Simulation summary

Calculations on Ge$_3$C(11$\bar{2}$0) surface [P$\bar{6}$m2] (film 5.4 angstroms in thickness) with GGA-PBE yield a vacuum work function of 4.48 eV. With PBE+D3(BJ), we obtain for a two-dimensional (2D) nanosheet of TaSnSe$_2$S$_2$ [Pm] (thickness 1 layer) (remark: doubtful) a vacuum work function of 5.28 eV. With r²SCAN, we obtain for the (100) surface plane of Fe$_2$Ni intermetallic [C2/m] (film 18.4 angstroms in thickness) a calculated band-gap energy of 0.00 eV. Calculations on the hafnium vanadium silicide HfVSi [P4/nmm] with r²SCAN yield a density of electronic states g(E) within roughly 0.4 eV on either side of the Fermi level of 0.441 states/eV per atom. With r²SCAN, we obtain for copper-site silver (site 1 of 3) in RhCuAl$_2$ intermetallic [Pmm2] (substituted fraction x = 1/6) a unit cell dimension a of 2.984 Å, a b of 6.019 Å, a length of lattice vector c of 8.906 Å, an average bond length at the dopant site (8 nearest neighbors) of 2.660 Å and a change in cell volume per atom of 1.928 %. Calculations on molybdenum tetraboride(110) surface [Immm] (film 10.1 angstroms in thickness) with GGA-PBEsol yield a surface formation energy of 2.29 J/m². With r²SCAN, we obtain for WZ indium(III) phosphide(11$\bar{2}$0) surface (film 4.1 angstroms in thickness) an avg. NN distance r$_{NN}$ of 2.483 Å, a geometric slab thickness excluding atomic radii of 2.490 Å and a separation of the closest pair of atoms of 2.483 Å. With GGA-PBE, we obtain for a neutral silicon vacancy defect (next to 4 Ge) in Sn$_2$Si$_3$Ge$_5$ [Cm] (relative to the pure elements, supercell of 30 atoms) a formation energy E$_f$ of 2.10 eV. With PBE+D3(BJ), we obtain for a two-dimensional (2D) nanosheet of hafnium vanadium selenide HfVSe$_4$ [P2/m] (thickness 1 layer) a cleavage energy E$_{cl}$ of 0.53 J/m². Calculations on the magnesium cadmium mercury iodide Mg$_2$CdHgI$_8$ [Pm] with revPBE+D3 (remark: doubtful) yield a reciprocal of the direction-averaged inverse hole effective mass of 1.325 m_e. Calculations on W substituting for V in Hf2VTiSi4 [Pm] (1 in 4) with GGA-PBEsol yield a substitutional energy of 0.70 eV. With GGA-PBE, we obtain for rutile (titania) a unit cell dimension a of 4.647 Å and a length of lattice vector c of 2.968 Å. As measured, it has a = 4.58, c = 2.95 Å (rutile).